DFT results

When CaZrSb2 (calcium zirconium antimonide) (R3m, No. 160) is calculated with DFT-PBEsol, the DOS near E_F (about ±0.2 eV) is 0.317 states/eV per atom, the mean Fermi velocity ⟨v_F⟩ is 5.461 10⁵ m/s, the Voigt–Reuss–Hill shear modulus is 25.62 GPa, the VRH-averaged elastic modulus E is 67.14 GPa, the elastic stiffness coefficient c11 is 81.05 GPa and the elastic stiffness coefficient c12 is 38.53 GPa.
We ran r²SCAN+SOC on MoIrSi (molybdenum iridium silicide) (Imma, No. 74) (keeping the MoIrAl lattice) and found that its DOS near E_F (about ±0.2 eV) is 0.542 states/eV per atom.
We ran rVV10 on PdGe2TeS4Se (P1, No. 1) (keeping the PdPt2TeS4Se lattice) and found that its DOS near E_F (about ±0.2 eV) is 0.279 states/eV per atom.
We ran DFT-PBEsol on Mo2Si (molybdenum silicide) (I4/mcm, No. 140) (shear strain of +3.6% between the [100] and [001] directions) and found that its DOS near E_F (about ±0.2 eV) is 0.786 states/eV per atom, its ΔE vs. the undeformed cell is 8.479 meV atom⁻¹ and its τ is 5.312 GPa.
We ran TASK on MoP2 (molybdenum phosphide) (C2/m, No. 12) (+3% equibiaxial strain in (001)) and found that its DOS near E_F (about ±0.2 eV) is 0.284 states/eV per atom.
We ran DFT-HSE06 on PtPd5As (P4/mmm) and found that its DOS near E_F (about ±0.2 eV) is 0.413 states/eV per atom.
When FeV (Pm-3m) (-2% biaxial strain in the (001) plane) is calculated with HLE17 (remark: doubtful), the DOS near E_F (about ±0.2 eV) is 1.083 states/eV per atom, the mean Fermi velocity ⟨v_F⟩ is 3.967 10⁵ m/s and the largest local magnetic moment (spin contribution) is 2.465 Bohr magnetons. Experimentally, unstrained FeV (Pm-3m) has an ordered moment of 0.91 μB (for Fe, ordered alloy, average Fe moment).
When intermetallic CsRbCd2Bi2 (P4mm, No. 99) is calculated with r²SCAN-L, the DOS near E_F (about ±0.2 eV) is 0.105 states/eV per atom.
When Au3Zn2Al (Cmmm) (at 2.5 GPa) is calculated with DFT-r2SCAN, the DOS near E_F (about ±0.2 eV) is 0.204 states/eV per atom.
We ran GFN1-xTB (tight binding) on Zr2TiS2Se4 (C2/m, No. 12) (+0.75% equibiaxial strain in (010)) (remark: doubtful: it relaxed to a cell whose proportions differ from the given one's by over 8%) and found that its DOS near E_F (about ±0.2 eV) is 1.107 states/eV per atom and its mean biaxial stress (tension positive) is 0.601 GPa.
When intermetallic Nb5Cr (Cmmm, No. 65) (-1.2% equibiaxial strain in (010)) is calculated with DFT-HSE06, the DOS near E_F (about ±0.2 eV) is 0.967 states/eV per atom, the ΔE vs. the undeformed cell is 2.286 meV atom⁻¹ and the mean biaxial stress (tension positive) is -1.956 GPa.
We ran DFT (LDA) on intermetallic Ni5Al (Cmmm, No. 65) and found that its DOS near E_F (about ±0.2 eV) is 1.310 states/eV per atom, its near-E_F spin polarization is -27.36 % and its largest local magnetic moment (spin contribution) is 0.198 Bohr magnetons.
We ran DFT-PBEsol on VSb2 (vanadium antimonide) (I4/mcm, No. 140) (-1% equibiaxial strain in (110)) and found that its DOS near E_F (about ±0.2 eV) is 0.813 states/eV per atom, its ΔE vs. the undeformed cell is 2.883 meV atom⁻¹ and its mean biaxial stress (tension positive) is -2.486 GPa.
When RhPt2Sn (P4/mmm) is calculated with MVS, the DOS near E_F (about ±0.2 eV) is 0.770 states/eV per atom and the mean Fermi velocity ⟨v_F⟩ is 2.993 10⁵ m/s.
When intermetallic Ti5Ir3 (P4/mmm, No. 123) is calculated with vdW-DF-C09, the DOS near E_F (about ±0.2 eV) is 0.665 states/eV per atom.
When HfWTi2Si4 (hafnium tungsten titanium silicide) (Pm, No. 6) (keeping the HfZrTi2Si4 lattice) is calculated with DFT-r2SCAN, the DOS near E_F (about ±0.2 eV) is 0.517 states/eV per atom.
We ran DFT-HSE06 on Si2CGe (Pmn21, No. 31) and found that its DOS near E_F (about ±0.2 eV) is 0.131 states/eV per atom.
We ran DFT (LDA) on Mg4BaGe2Si (P4/mmm, No. 123) and found that its DOS near E_F (about ±0.2 eV) is 0.198 states/eV per atom.
When V4C3 (Cmmm) is calculated with DFT-r2SCAN, the DOS near E_F (about ±0.2 eV) is 0.573 states/eV per atom.
We ran TM on intermetallic BaAu3Ag2 (P6/mmm, No. 191) and found that its DOS near E_F (about ±0.2 eV) is 0.466 states/eV per atom.
We ran DFT-HSE06 on Ti2PtCuAl4 (Amm2) and found that its DOS near E_F (about ±0.2 eV) is 0.464 states/eV per atom.
We ran DFT-PBEsol on intermetallic Mg3RhCd2 (P4/mmm, No. 123) and found that its DOS near E_F (about ±0.2 eV) is 0.313 states/eV per atom.
We ran rMS-RPBEl on Y2PBi (P4/nmm) and found that its DOS near E_F (about ±0.2 eV) is 0.194 states/eV per atom.
When Ni2Se (nickel selenide) (Cmcm, No. 63) is calculated with r²SCAN+rVV10, the DOS near E_F (about ±0.2 eV) is 1.044 states/eV per atom.